Calculated properties

At the rev-vdW-DF2 level, the band of the bend of OH bonded to Hf and Si (mixed with the Si-O stretch of OH bonded to Si; bend of OH bonded to Si; the higher in wavenumber of 2 such; 2 modes per cell) at the reacting site before the step Hf-O-H* + InMe3 → Hf-O-InMe2* + CH4 (earlier: HfCl4 binds at O-H and loses Cl as HCl, then H2O replaces the grafted group's Cl with OH, releasing HCl (three times)) on hydroxylated α-cristobalite SiO₂(101) (single silanols, 4.9 OH/nm²) (1.6 nm² supercell) (remark: not checked against measurements) shows an absolute IR intensity A per cell (E-field perpendicular to the surface) of 16 km/mol.